Formula; Symmetry; System; Method; Remark; Result
In₂Au; Pnma; (100) in-plane biaxial strain of +0.8%; DFT (r2SCAN); -; "d_max from In to its first coordination shell 3.575 angstrom; strain perpendicular to the (100) plane -0.935 %"
AlIn₂AsSb₂; F222; -; DFT (r2SCAN); -; d_max from In to its first coordination shell 3.125 angstrom
In₂Si₂O₇; P2₁/m; +0.75% strain applied along the [100] axis; DFT (r2SCAN); -; "d_max from In to its first coordination shell 2.516 angstrom; avg. transverse strain εT -0.269 %"
In₂SrO₄; Ama2; -; DFT (r2SCAN); -; d_max from In to its first coordination shell 2.076 angstrom
AgSn2InTe4; P2/m; +3% biaxial strain in the (100) plane; DFT (r2SCAN); -; "d_max from In to its first coordination shell 3.106 angstrom; strain perpendicular to the (100) plane -3.418 %"
In2TeS; Ima2; -1.2% biaxial strain in the (001) plane; DFT (r2SCAN); -; "d_max from In to its first coordination shell 4.248 angstrom; strain perpendicular to the (001) plane 1.165 %"
GaIn₂As₃; C2/m; at 2 gigapascals; DFT (PBEsol); -; "d_max from In to its first coordination shell 3.225 angstrom; ΔV/V0 -3.146 %"
Pb₃SnIn₂Fe₆; Imm2; at 9 gigapascals; DFT (r2SCAN); not the ground state; "d_max from In to its first coordination shell 2.623 angstrom; ΔV/V0 -9.339 %"
In3Al2Sb3As2; Cm; +1% biaxial strain in the (001) plane; hybrid DFT (HSE06); -; "d_max from In to its first coordination shell 2.837 angstrom; strain perpendicular to the (001) plane -0.808 %"
In₂Au₃Ag₃; C2; (001) in-plane biaxial strain of +3%; DFT (r2SCAN); -; "d_max from In to its first coordination shell 3.087 angstrom; strain perpendicular to the (001) plane -3.855 %"
In₄Te₃; Pnnm; (100) in-plane biaxial strain of -3%; DFT (r2SCAN); -; "d_max from In to its first coordination shell 3.485 angstrom; strain perpendicular to the (100) plane 1.686 %"
InNi₂; Pnma; +1.5% strain applied along the [001] axis; DFT (r2SCAN); -; "d_max from In to its first coordination shell 3.010 angstrom; avg. transverse strain εT -0.509 %"
InAl3STe5; Cm; at 3 GPa; r²SCAN+rVV10; -; "d_max from In to its first coordination shell 2.897 angstrom; ΔV/V0 -9.390 %"
In2AlGa2P4As; Cm; +1.2% uniaxial strain along [100]; hybrid DFT (HSE06); -; "d_max from In to its first coordination shell 2.622 angstrom; avg. transverse strain εT -0.281 %"
HfIn₂SiO₇; Cm; +0.8% strain applied along the [001] axis; hybrid DFT (HSE06); -; "d_max from In to its first coordination shell 2.502 angstrom; avg. transverse strain εT -0.262 %"
GaIn₂BNP₃; P1; (010) in-plane biaxial strain of +2%; hybrid DFT (HSE06); -; "d_max from In to its first coordination shell 2.683 angstrom; strain perpendicular to the (010) plane -1.356 %"
In₄Au₅AgSb₄; P1̄; -; DFT (r2SCAN); -; d_max from In to its first coordination shell 2.902 angstrom
InSb₃S₂Te₄; Pm; (001) in-plane biaxial strain of -2%; HSE06+D3; -; "d_max from In to its first coordination shell 3.446 angstrom; strain perpendicular to the (001) plane 2.069 %"